Simulation summary

Compound & Symmetry & System & Method & Remark & Result \\
\hline
wurtzite GaN with Ca on 16.7% of the cation sites and Hf on 16.7% of the cation sites & - & (0001) film at 0% biaxial strain, one quasi-random Ga32Ca8Hf8N48 cell & DFT (PBEsol) & not checked against measurements & a-axis length 3.349 angstrom; unit-cell edge c 5.290 angstrom \\
boron at the coherent interface between Rh(111) and Ru(0001) & - & interface of 1:1 surface cells, lattices rotated 0° relative to each other, Ru strain components -0.6% and -0.6%, one Rh atom per 0.75 nm² replaced by the solute at 1.9 Å from the interface & r2SCAN meta-GGA & not checked against measurements; an idealized interface, with no sites tried inside the Ru; the solute relaxes over 1 Å off that site & ΔE$_{seg}$ from a bulk Rh interstitial site (negative = attractive) 1.49 eV \\
tetragonal (P42/nmc) Hf0.5Zr0.5O2 with Ti on 18.8% of the cation sites & - & stress-free, one quasi-random Hf13Zr13Ti6O64 cell & r2SCAN+rVV10 & the tetragonal cell is distorted, and is tetragonal only on average & Ti effective coordination number 5.0; mean bond length around Ti 1.934 angstrom; Hf effective coordination number 6.3; mean bond length around Hf 2.114 angstrom; Zr effective coordination number 6.4; mean bond length around Zr 2.133 angstrom \\
missing O atom at the (010) 180° domain wall of ferroelectric orthorhombic ZrO$_2$ (space group Pca2₁) & - & defect of charge +2 at the 3-coordinated O site (0.25, 0.75, 0.25) in paraelectric parent coordinates, one per 54 Å² of Pbca-like wall, tetragonal pattern inverted, polar layers unshifted, oxygen traversing the cation plane as the wall advances & r2SCAN+rVV10 & not checked against measurements; uncorrected for its images' field, which can attract the wall & energy barrier for the domain wall to step through the defect in the easier direction 0.881 eV; barrier to the wall stepping through the defect in the less favorable direction 0.985 eV; highest overall energy barrier for domain-wall motion past the defect in the easier direction 1.058 eV; overall energy barrier for the domain wall to pass the defect, harder direction 1.058 eV \\
amorphous Si$_3$N$_4$ film surface with NH$_2$ and NH site densities of 4.3 and 4.3 nm⁻², respectively & - & (dimethylamino)trimethylsilane adsorbed, surface cell area 1.16 nm² & r2SCAN+rVV10 & not checked against measurements; one patch of a glass that a learned potential made; the slab has a lower form & molecular adsorption energy (negative if bound) -0.71 eV \\
bixbyite indium oxide & - & titanium incorporated on the indium sublattice complexed with interstitial oxygen (Ti$_\text{In}$–O$_\text{i}$), charge 0, spin 1/2, on the In site with 6 O at a mean 2.19 Å, about C1 symmetry, nucleus: In with 6 O at 2.12 to 2.27 Å, 2.64 Å from the atom with the most spin & DD-PBE0 on HSE06 geometries & this charge is never the stable one; the isotropic part lacks core polarization & A$_{iso}$(¹¹⁵In) -64.2 MHz; ¹¹⁵In dipolar hyperfine coupling T (A∥ = A$_{iso}$ + 2T) 1.76 MHz \\
amorphous Ga-Zn oxide (Ga:Zn = 5:1) & - & O atom (bonded to 3 Ga; 3.31 Å from the defect) at an O vacancy (charge +2; the missing O was bonded to 2 Ga and 2 Zn; nearest metals Ga at 2.2 Å, Ga at 2.4 Å, Zn at 2.5 Å, Zn at 2.7 Å and Ga at 3.0 Å) & r2SCAN meta-GGA & not checked against measurements; a learned potential made the glass; includes a lasting rearrangement of the glass; without the cell's charged background, about 0.2 eV higher per unit of positive charge; with the core hole its sign may differ & initial-state ΔBE(O 1s) vs. the O mean in the defect-free film 0.98 eV; O 1s BE shift (initial state only, same atom, defective minus pristine) 0.17 eV \\
Br$_2$ on the hydroxylated ($\bar{1}$11) facet of monoclinic-phase HfO$_2$ bearing both terminal (2.3 nm⁻²) and bridging (2.3 nm⁻²) OH & - & molecular adsorption, coverage 0.76 nm⁻² & r2SCAN+rVV10 & not checked against measurements & E$_{ads}$ (negative for stable adsorption) -0.93 eV \\
4H-SiC(0001), with one H on each top Si atom, after adsorbing 2.0 HF per nm² & - & reaction HF(g) → HF(surface, split or whole), 0.98 nm² supercell & RPA@PBEsol//r2SCAN+rVV10 & r2SCAN+rVV10 missed its lab check on metals; a rebuilt layer, which a real surface needn't reach; on the hexagonally stacked one of this polytype's two terraces & integral reaction energy at this coverage, averaged from zero coverage -0.78 eV \\
zinc blende Ga0.75Sc0.25N with In on 4.17% of the cation sites & - & stress-free, one quasi-random Ga34Sc12In2N48 cell & r2SCAN meta-GGA & not checked against measurements & a-axis length 4.613 angstrom \\
clean Si$_{0.5}$Ge$_{0.5}$(001)-(2×1) strained to Si (−2.0%) & - & reaction SiH2Cl2(g) → SiHCl2* + H* (dissociative adsorption) at the two atoms of one dimer (bare Si and bare Si), 2.36 nm² supercell & transition-state theory on RPBE//r2SCAN+rVV10 & r2SCAN+rVV10 missed its lab check on barriers; one random arrangement of the alloy & log10(rate/s⁻¹) per free site from the gas at 1 Torr, 400 °C -2.6; log10(rate/s⁻¹) per free site from the gas at 1 Torr, 600 °C -1.7; log10(rate/s⁻¹) per free site from the gas at 1 Torr, 800 °C -1.1; log10(rate/s⁻¹) per free site from the gas at 1 Torr, 1000 °C -0.6 \\
monoclinic InGaZnO$_4$ (IGZO) & P2/m & sulfur incorporated on the oxygen sublattice (S$_\text{O}$), ordered-cation cell, O site, neighbours 2 Ga + 2 Zn, d$_{avg}$ = 2.03 Å, M = 0 μB (q = +2), M = 1 μB (q = +1), metastable at q = +2 & HISS & one charge is never the lowest (negative U) & mass-weighted structural difference ΔQ = (Σ m$_i$ ΔR_i²)^½ between charge states +2 and +1 8.44 amu^½ Å; max. atomic displacement, +2/+1 0.74 angstrom \\
complex of W-site vanadium and a neighboring hydrogen adatom in freestanding single-layer 2H-WS$_2$ & - & - & dielectric-dependent range-separated hybrid r2SCAN & a charge is only barely stable & stable defect charge q (E$_F$ = midgap) 0.00 e; highest stable charge state 1 e; q$_{min}$ (stable charge states) -1 e \\
two-atom system of uncharged Cl and Cr in free space & - & spin-polarized (unrestricted), lowest state found & scalar-relativistic PBE0 & unlike r2SCAN's & excess of α over β electrons at an interatomic distance of 1.2 Å 3; excess of α over β electrons at an interatomic distance of 1.3 Å 3 \\
amorphous In-Ga-Zn-O (In:Ga:Zn = 1:3:2) & - & Ga atom (neighbours O at 1.83, 1.83, 1.87 and 1.88 Å; nearest metal Zn at 3.00 Å; 3.16 Å from the defect) at an O vacancy holding two H (charge +1; as two H on metals; the missing O was bonded to 1 In, 1 Ga and 2 Zn; nearest metals Ga at 1.7 Å, Zn at 1.9 Å, Zn at 2.3 Å, In at 2.8 Å and Zn at 3.5 Å) & LAK on r2SCAN geometries & a learned potential made the glass; this form is never the stable one in HSE06 & site-projected s spin magnetisation (PAW sphere) -0.002 electrons; α minus β p-electron population in the atom's PAW sphere -0.002 electrons; d component of the site-projected spin magnetisation (PAW sphere) 0.002 electrons \\
N on O's site in amorphous Ga2O3 & - & charge +1, as N bonded to an O, with O bonded to Ga at 1.88 Å, Ga at 2.10 Å, and N bonded to Ga at 1.87 Å, Ga at 2.00 Å & r2SCAN meta-GGA & a learned potential made the glass & d_O-N 1.511 angstrom; ω$_{max}$ of the defect (harmonic, host fixed) 829 1/cm; net charge on that O (Bader partitioning) -0.91 e; net charge on that N (Bader partitioning) -0.93 e \\
wet-etch reaction in which aqueous F⁻ breaks the Si-Si bond of silicon modeled as a SiH$_2$(OH)-SiH$_2$OH cluster & - & microsolvated by 3 extra waters, 1 mol/L etchant, associative route & ωB97M-V/SMD//B3LYP-D4 & this method missed its lab check & reactant-complex free energy at 25 °C, referenced to the free reactants 13.2 kJ/mol; activation free energy from the separated reactants to the first transition state (Si–F bond formation) at 25 °C 32.6 kJ/mol; free energy of intermediate 1 (adduct) at 25 °C with respect to the separated reactants 25.4 kJ/mol; Gibbs free energy ΔG at 25 °C of the second transition state, in which the Si–Si bond breaks, referenced to infinitely separated reactants 62.5 kJ/mol; ΔG(separated reactants → Int2) at 25 °C, with the bond cleaved and a new substituent on the central atom 48.3 kJ/mol; free energy of the product complex with respect to the isolated reactants at 25 °C -95.4 kJ/mol \\
substrate-free film of 10 cation layers cut parallel to (11$\bar{2}$0) from a wurtzite-type ZnO crystal (P63mc) & - & 29 Å² surface cell, 1 O swapped for NH on each of the top and bottom faces & r2SCAN+rVV10 & not checked against measurements & average bond length in cation layer 1 from the surface (averaged over both surfaces) 1.905 angstrom; average bond length in cation layer 2 from the surface (averaged over both surfaces) 1.974 angstrom; average bond length in cation layer 3 from the surface (averaged over both surfaces) 1.970 angstrom; average bond length in cation layer 4 from the surface (averaged over both surfaces) 1.970 angstrom; average bond length in cation layer 5 from the surface (averaged over both surfaces) 1.969 angstrom \\
CH$_3$CH(CH$_3$)CHC(CH$_3$)CH$_3$* → CH$_3$C(CH$_3$)CHC(CH$_3$)CH$_3$* + H* on Ru(10$\bar{1}$5) & - & - & RPBE//rev-vdW-DF2 & - & reaction barrier measured from the adsorbed reactant 0.17 eV; E$_{TS}$ relative to the gas-phase reactant -0.17 eV \\
sublimation 1/2 Al2(NEt2)2(tBu)2Cl2(s) → AlC8ClH19N(g) & - & molecular solid, space group P$\bar{1}$, 1 formula unit in the primitive cell, assumed isostructural with the gallium analog & rev-vdW-DF2 & this method missed its lab check on differences between like compounds; probably too high, as the crystal has no thermal expansion or disorder & entropy of sublimation at 298 K and 1 bar 259 J/(mol K) \\
OH-terminated α-Al$_2$O$_3$(0001) with 15.3 bridging OH nm⁻² & - & band of the bend of OH bonded to two Al (mixed with the bend of OH bonded to two Al and Mo; the 2nd highest in wavenumber of 4 such; 2 modes per cell) at the reacting site after the step O-H* + MoOCl4 → O-MoOCl3* + HCl, 1.4 nm² surface cell & r2SCAN+rVV10 & such values missed their lab check in r2SCAN+rVV10; the product may have lower forms & intensity-weighted mean harmonic frequency 930 1/cm \\
gaseous CrS2 & - & name: chromium disulfide & B2GP-PLYP-D3(BJ)//ωB97X-D3(BJ) & not checked against measurements; the double hybrid and the other functionals disagree; an electronic state is unsure; spin-contaminated & vertical electron affinity (VEA) 3.79 eV \\
[1$\bar{1}$0] asymmetric tilt boundary Σ3(774)/(558) in BCC W & - & - & LAK + Landauer transport & the same calculation in r2SCAN missed its lab check & areal resistance 1.72 fΩ m²; ⟨R⟩, average electron reflection probability 55.6 %; areal Landauer conductance 0.3230 ×10¹⁵ S/m² \\
SiH$_2$I$_2$/α-quartz SiO$_2$(0001), geminal silanol density 9.7 nm⁻² & - & molecular adsorption, coverage 0.70 nm⁻² & r2SCAN+rVV10 & - & minimum nonbonded I(ads)···O(surf) distance 3.62 angstrom; largest change in I-Si bond length on adsorption 0.011 angstrom; largest change in Si-H bond length on adsorption 0.000 angstrom \\